r2SCAN on r2SCAN+rVV10 geometries predicts that a C atom (in C5H5Mn; bonded to H, 2 C and Mn; one of 5 alike) of the adsorbed product of the step Si-H* + MnCp2 → Si-Mn(C5H5)* + CpH on Si(100)-(2×1), with one H on each dimer atom (coverage 0.85 per nm²) (remark: the product may have lower forms) has an initial-state Bader charge of C (no core hole) of -0.18 e, a final-state Bader charge of C, including the core-hole charge of -1.24 e and an extra electrons in the adsorbate's Bader volumes with the core hole relative to the ground state (overestimate of charge transfer) of 0.28.
HISS gives zinc on the hafnium site (Zn_Hf) in HfZrO4 (Pc) (total magnetization (μB): 1 for q = -1, 0 for q = -2) (remark: one charge is never the lowest (negative U); the host also self-traps holes; such values missed their lab check) a classical (Franck-Condon) emission energy for radiative hole capture at charge -2 of 0.13 eV and a vertical hole photoionization energy of the defect in charge state -1 of 3.15 eV.
G0W0@ωB97X-D3(BJ)//ωB97X-D3(BJ) predicts that gaseous AlCl(OSiMe3) (name: chloro(trimethylsiloxo)aluminium) (remark: not checked against measurements) has an IE of occupied level 13, numbered from the top with degenerate levels merged of 23.0 eV, an IE of occupied level 14, numbered from the top with degenerate levels merged of 24.8 eV and an IE of occupied level 15, numbered from the top with degenerate levels merged of 29.7 eV.
r2SCAN+rVV10//rev-vdW-DF2 predicts that SiH4* → SiH3* + H* on Cl-precovered, Si-terminated NiSi2(111) (7.8 Cl/nm²) (slab cell with a surface area of 1.15 nm²) (remark: not checked against measurements; the surface itself rearranges; the layer rearranges into a higher form than its reference, and a lower one may exist) has a surface reaction energy ΔE, each adsorbate in its own cell of 1.01 eV.
r2SCAN-D4/SMD//B3LYP-D4 predicts that the aqueous cleavage of the Hf-O bond of Hf(OSiH3)2(OH)-OSiH3 (a cluster model of a silicate of Hf) by H2O2 (keeping its O-O bond) (3 further explicit waters, etchant at 1 mol/L, a path on which the metal first binds the new group) (remark: this method missed its lab check; includes the metal's uptake of water; the metal may hold too few waters; forms with a further bridge, which can be much lower, were left out) has a ΔG(separated reactants → product complex) at 25 °C of -34.7 kJ/mol.
harmonic transition-state theory on optB88-vdW//rev-vdW-DF2 predicts that the reaction N2H4* → 2 NH2* on Ru(10-15) precovered with 1.2 dmpd per nm² (1.69 nm² cell, dmpd: 2,4-dimethylpentadienyl) (remark: the same calculation in rev-vdW-DF2 missed its lab check on clean surfaces' barriers) has a log₁₀ of the forward rate constant kf (s⁻¹) at 200 °C of 10.7, a log₁₀ of the forward rate constant kf (s⁻¹) at 300 °C of 11.3, a log₁₀ of the forward rate constant kf (s⁻¹) at 400 °C of 11.7 and a log10 kb (s⁻¹ per site, unit coverages) at 300 °C of -11.4.
r2SCAN ΔSCF on r2SCAN+rVV10 geometries predicts that a Cl atom (bonded to Ta; Cl-Ta 2.30 Å) of intact adsorbed TaCl5 on pristine β-Si3N4(0001) (adsorbed at an areal density of 0.67/nm²) (remark: not checked against measurements; the surface is metastable, as it has a lower form; partly dissociated, with a bond stretched by over 18%) has a ΔBE_i(Cl 2p3/2) vs. gas-phase TaCl5 (Cl bonded to Ta), mean over 5 such atoms of 0.54 eV.
PBEsol on r2SCAN geometries gives interstitial chromium (Cr_i) diffusion in TaN (P-6m2) (remark: not checked against measurements) a migration energy in the (001) plane of 3.30 eV, an upper bound on the 3D migration barrier of 3.83 eV and a formation energy of the highest transition state for Cr migration, referenced to bulk Cr of 11.88 eV.
HSE06-D3(BJ)//r2SCAN+rVV10 gives the etch step (*O)2SiF2 + HF(g) + H2O(g) → (*O)SiF3 + *OH + H2O(g) (HF breaking the Si-O back bond, with H2O as the proton's relay) on α-quartz SiO2(0001) with 9.7 F per nm² (1.44 nm² cell) (remark: one edge is a state of the slab's back) a computed HOMO–LUMO gap of the thin slab before the step, including surface states of 7.75 eV, an E_HOMO (slab, before reaction, vs. vacuum) of -10.33 eV and a lowest unoccupied level of the slab relative to the vacuum level before reaction of -2.58 eV.
DD-PBE0 gives H_O in a-InGeO (In:Ge = 5:1) (remark: a learned potential made the glass; not checked against measurements) a reaction energy per H for filling the vacancy with H from H2(g), standard deviation over sites (q = 0 empty, q = +1 filled, EF at CBM) of 0.31 eV and a reaction energy per H for filling the vacancy with H from H2(g), standard deviation over sites (q = +2 empty, q = +1 filled, EF at CBM) of 0.43 eV.
binary-encounter-Bethe (BEB) theory on G0W0 levels//ωB97X-D3(BJ) predicts that gaseous Pt(OAc) (name: (acetato)platinum) (remark: not checked against measurements) has a peak total electron-impact ionisation cross-section of 16.1 Å² and an electron energy at the peak of the ionisation cross section of 78 eV.
LAK on r2SCAN geometries predicts that an O atom (bonded to 3 In and 1 Ga; 3.25 Å from the defect) at an O vacancy with one H 6.8 Å away (charge +1; as H on metal; the missing O was bonded to 2 In, 1 Ga and 1 Zn; the metals nearest to the vacant site are Zn at 1.9 Å, In at 1.9 Å, Ga at 2.3 Å, In at 2.5 Å and In at 3.4 Å) in amorphous multicomponent oxide with In, Ga and Zn cations in a mole ratio of 3:2:1 (remark: such values missed their lab check; a learned potential made the glass; includes a lasting rearrangement of the glass) has a ¹⁷O C_Q of 1.85 MHz.